According to PBE, Cd2SSe (P-4m2) (+1% uniaxial strain along [100]) has a frequency of the lowest Γ-point optical mode (negative values denote imaginary frequencies) of 45.56 cm-1. According to PET-MAD-S 1.6 (machine-learned potential), LaLiP2Pb (Pmmm) has a frequency of the lowest Γ-point optical mode (negative values denote imaginary frequencies) of -55.36 cm-1. At the MACE-MPA-0 (machine-learned potential) level, Al2CoCu (P4/mmm) (+2.4% uniaxial strain along [110]) shows a frequency of the lowest Γ-point optical mode (negative values denote imaginary frequencies) of 122.6 cm-1. At the PET-OMAD-S (machine-learned potential) level, fluorite-type PtAl2 (Fm-3m) (-2% biaxial strain in the (001) plane) shows a frequency of the lowest Γ-point optical mode (negative values denote imaginary frequencies) of 245.2 cm-1. According to PBE, HfO3Zn (R3c) has a frequency of the lowest Γ-point optical mode (negative values denote imaginary frequencies) of 62.97 cm-1. According to GFN1-xTB (tight binding), SnGe (P63mc) (-0.8% uniaxial strain along [11-20]) has a frequency of the lowest Γ-point optical mode (negative values denote imaginary frequencies) of 27.08 cm-1. At the PBE level, Al4CuRu (P4/nmm) ((001)-plane biaxial strain: -1%) shows a frequency of the lowest Γ-point optical mode (negative values denote imaginary frequencies) of 47.12 cm-1. According to GFN1-xTB (tight binding), Ge7SiSn4 (P3m1) has a frequency of the lowest Γ-point optical mode (negative values denote imaginary frequencies) of 17.62 cm-1. At the SevenNet-l3i5+D3(BJ) (machine-learned potential) level, BCdNaO3 (C2/c) shows a frequency of the lowest Γ-point optical mode (negative values denote imaginary frequencies) of -119.0 cm-1. At the PBE level, BiCa2O6Ta (Pmm2) shows a frequency of the lowest Γ-point optical mode (negative values denote imaginary frequencies) of -134.7 cm-1, a mean high-frequency relative permittivity of 4.216 and a static refractive index n(0) averaged over directions of 2.053. According to PET-MAD-S 1.6 (machine-learned potential), Co2GaAl (P4/mmm) (+1.6% biaxial strain in the (100) plane, other dimensions held) has a frequency of the lowest Γ-point optical mode (negative values denote imaginary frequencies) of 183.8 cm-1. According to PET-MAD-S 1.6+D3(BJ) (machine-learned potential), Al7GaP8 (R3m) has a frequency of the lowest Γ-point optical mode (negative values denote imaginary frequencies) of 47.48 cm-1. According to MACE-MPA-0 (machine-learned potential), In2ScAlO6 (P4/mmm) has a frequency of the lowest Γ-point optical mode (negative values denote imaginary frequencies) of -336.8 cm-1. According to PBE, an ultrathin sheet of S2W has a frequency of the lowest Γ-point optical mode (negative values denote imaginary frequencies) of 287.0 cm-1. According to PBE, CaGaHSn (P3m1) has a frequency of the lowest Γ-point optical mode (negative values denote imaginary frequencies) of 117.3 cm-1. At the PBE+D3(BJ) level, WMoS4 (P-6m2) shows a frequency of the lowest Γ-point optical mode (negative values denote imaginary frequencies) of 33.84 cm-1 and a mean high-frequency relative permittivity of 12.18.